We ran DFT (r2SCAN) on CdRhSr₂N (space group P4/mmm) (uniaxial [001] strain of -1%) and found that its mean transverse strain is 0.323 %. When Nb₃B₂ (space group P4/mbm) (uniaxial [110] strain of +3%) is calculated with DFT (r2SCAN), the mean transverse strain is -0.664 %. We ran DFT (r2SCAN) on Hg2PoTe (space group P4/mmm) (+2% uniaxial strain along [110]) and found that its mean transverse strain is -0.505 %. When Ce₂Se₂BrCl (space group P4̄m2) (uniaxial [001] strain of +2%) is calculated with DFT (PBEsol), the mean transverse strain is -0.465 %. When infinite-layer CuSrO₂ (uniaxial [001] strain of -0.75%) is calculated with DFT (r2SCAN), the mean transverse strain is 0.093 %. When SrBa₂I₆ (space group P6̄2m) (uniaxial [112̄0] strain of +0.8%) is calculated with hybrid DFT (HSE06), the mean transverse strain is -0.293 %. We ran DFT (PBEsol) on Mn₂Ge (space group P6₃/mmc) (uniaxial [0001] strain of -2%) and found that its mean transverse strain is 0.176 %. We ran DFT (r2SCAN) on Al₂Ga₃N₄P (space group R3m) (uniaxial [0001] strain of +1.2%) and found that its mean transverse strain is -0.246 %.